With r2SCAN+rVV10, we obtain for the La-Ag-Cd compound LaAg5Cd7 (Imm2, #44) an elongation of the equilibrium shape of 1.02, a flatness of the equilibrium shape of 1, a mean surface energy of the equilibrium shape of 1.067 J/m², a formation energy of a 5 nm particle of 0.001 eV per atom and a sphericity of the equilibrium shape of 0.97.
Calculations on the praseodymium nickel boride Pr3Ni13B2 (P6/mmm, #191) with r2SCAN yield a volume of 13 Å³ per atom.
With HSE06 with spin-orbit coupling where it matters, at 300 K, we obtain for O7 Sb3 Ta1 (C2221, #20) a density-of-states mass of the electrons in HSE06 of 0.80 mₑ.
With r2SCAN, we obtain for the yttrium copper ruthenium oxide Y16CuRu15O48 (P-1, #2) (remark: the magnetic order is undecided) a net moment of 0.2 μB per atom.
With r2SCAN+rVV10, we obtain for Br1 Cl1 Pt1 (R-3m, #166) an energy of formation of -0.4 eV per atom.
Calculations on a (2 0 -1)-oriented surface of La8 P4 Se3 (C2/m, #12) with the study of adsorption in HSE06 (starting from r2SCAN's structures) yield an adsorption energy of H by HSE06 of -0.79 eV.
Calculations on the magnesium iron vanadium oxide Mg3Fe4V6O24 (P-1, #2) with r2SCAN yield a density of 3.56 g/cm³, an energy above competing phases of 7 meV/atom and a cohesive energy of 5.65 eV/atom.
Calculations on C2 Cu1 N3 (Cmcm, #63) with DD-r2SCANH with spin-orbit coupling yield an excess of the least direct gap over the band gap by DD-r2SCANH of 0.16 eV.
With HSE06, we obtain for Hf7 Nb1 O56 P16 (P1, #1) a calculated band gap of 2.2 eV.
With DD-RSH-CAM, we obtain for NaC5H2O5N3·2H2O (P21/m, #11) a calculated band gap by DD-RSH-CAM of 5.43 eV.
Calculations on ordered W0.875Mo0.125 (R-3m, #166) with PBEsol yield a volume of 16 Å³ per atom.
Calculations on Bi14O20(SO4) (Cm) with r2SCAN yield an energy of formation of -1.3 eV per atom.